{"formula": "O impurity at the hcp-Ru Σ13(31-40)[0001] STGB", "case": "replacing ruthenium 0.7 Å from the grain-boundary plane, one solute atom for every 0.83 nm²", "xc": "r²SCAN", "remark": "this method missed its lab check; the solute relaxes over 1 Å off that site", "ΔE_seg from a bulk Ru interstitial site (negative = attractive) [eV]": -1.29}